rhombohedral NbSeS [No. 160] | r2SCAN+rVV10 | magnetic moment: 0.00 Bohr magnetons per atom
SrBiFeTiO6 [R3] | r2SCAN+U+rVV10 | magnetic moment: 0.00 Bohr magnetons per atom
orthorhombic tin telluride [No. 63] | optB86b-vdW | magnetic moment: 0.00 Bohr magnetons per atom
LaBi2 [Cmcm] | r2SCAN+rVV10 | magnetic moment: 0.00 Bohr magnetons per atom
tetragonal AlGaP₂ [No. 115] | HSE06+D3 | magnetic moment: 0.00 Bohr magnetons per atom
Sr4AlTaO8 [Cmmm] | r2SCAN | magnetic moment: 0.00 Bohr magnetons per atom
rhombohedral Nb₇TaLi₈O₂₄ [No. 146] | r2SCAN | magnetic moment: 0.00 Bohr magnetons per atom
rhombohedral W₂PbTl₂O₈ [No. 166] | r2SCAN+rVV10 | magnetic moment: 0.00 Bohr magnetons per atom
hexagonal CsHgNO₃Br₂ [No. 194] | r2SCAN+rVV10 | magnetic moment: 0.00 Bohr magnetons per atom
ZrCl [R-3m] | r2SCAN+rVV10 | magnetic moment: 0.00 Bohr magnetons per atom
rock-salt europium telluride | r2SCAN+rVV10 | magnetic moment: 3.50 Bohr magnetons per atom
orthorhombic ruthenium tetraboride [No. 59] | r2SCAN | magnetic moment: 0.00 Bohr magnetons per atom
tetragonal Al₂Ir₂Nd [No. 129] | r2SCAN (remark: 4f moments left out) | magnetic moment: 0.00 Bohr magnetons per atom
tetragonal Pb₂Pd₄Sr [No. 140] | r2SCAN | magnetic moment: 0.00 Bohr magnetons per atom
hexagonal Ti₃Cd₂O₈ [No. 186] | r2SCAN | magnetic moment: 0.00 Bohr magnetons per atom
monoclinic potassium trifluoromethoxide [No. 14] | r2SCAN+rVV10 | magnetic moment: 0.00 Bohr magnetons per atom
monoclinic PtSe₄ [No. 14] | rev-vdW-DF2 | magnetic moment: 0.00 Bohr magnetons per atom
1T-hafnium disulfide [No. 164] | r2SCAN+rVV10 | magnetic moment: 0.00 Bohr magnetons per atom
cubic HgSr₃O [No. 221] | r2SCAN+rVV10 | magnetic moment: 0.00 Bohr magnetons per atom
tetragonal In₂PdBaSi [No. 107] | r2SCAN | magnetic moment: 0.00 Bohr magnetons per atom
tetragonal SnMgLi₂Se₄ [No. 82] | r2SCAN+rVV10 | magnetic moment: 0.00 Bohr magnetons per atom
monoclinic MnGe₂₃O₄₈ [No. 5] | r2SCANh (remark: the magnetic order is undecided) | magnetic moment: 0.04 Bohr magnetons per atom
tetragonal CuYTe₂ [No. 122] | r2SCAN+rVV10 | magnetic moment: 0.00 Bohr magnetons per atom
hexagonal NbNaO₂ [No. 194] | HSE06 | magnetic moment: 0.00 Bohr magnetons per atom
tetragonal BaLi₂SiSe₄ [No. 121] | r2SCAN | magnetic moment: 0.00 Bohr magnetons per atom
rock-salt hafnium nitride | r2SCANh | magnetic moment: 0.00 Bohr magnetons per atom
NaCuO2 [C2/m] | HSEsol | magnetic moment: 0.00 Bohr magnetons per atom
Ta3B2 [P4/mbm] | LDA | magnetic moment: 0.00 Bohr magnetons per atom
orthorhombic Zr₄BN₂ [No. 63] | r2SCAN | magnetic moment: 0.00 Bohr magnetons per atom
hexagonal InPdY [No. 189] | r2SCAN | magnetic moment: 0.00 Bohr magnetons per atom
orthorhombic BeY₂O₄ [No. 62] | HSE06 | magnetic moment: 0.00 Bohr magnetons per atom
hexagonal Sn₃CuNb₅ [No. 193] | r2SCAN+rVV10 | magnetic moment: 0.00 Bohr magnetons per atom